* Zr4Au2In5 (P2/m): r2SCAN minimum Au–Au interatomic distance 2.79 Å, Au–In nearest-neighbor distance 2.84 Å, Zr–Au nearest-neighbor distance 2.94 Å, minimum In–In interatomic distance 2.95 Å
* Y3RhO (Cmcm): r2SCAN Y–O nearest-neighbor distance 2.42 Å, Y–Rh nearest-neighbor distance 2.84 Å
* Ti4RuCu (P4/mmm): r2SCAN Ti–Ru nearest-neighbor distance 2.63 Å, Ti–Cu nearest-neighbor distance 2.70 Å
* SrRh6Si4 (P-6m2): r2SCAN Rh–Si nearest-neighbor distance 2.43 Å, Sr–Rh nearest-neighbor distance 3.09 Å
* LaZr2Zn9 (R-3m): r2SCAN minimum Zn–Zn interatomic distance 2.58 Å, Zr–Zn nearest-neighbor distance 2.98 Å, La–Zn nearest-neighbor distance 3.06 Å
* RbK2CrCl6 (P21/c): r²SCAN+U+rVV10 Cr–Cl nearest-neighbor distance 2.36 Å, K–Cl nearest-neighbor distance 3.07 Å, Rb–Cl nearest-neighbor distance 3.13 Å
* Ca3Sn4 (Immm): r2SCAN minimum Sn–Sn interatomic distance 2.88 Å, Ca–Sn nearest-neighbor distance 3.22 Å
* SrIn2Cl8 (P2/c): r²SCAN+rVV10 In–Cl nearest-neighbor distance 2.37 Å, Sr–Cl nearest-neighbor distance 3.00 Å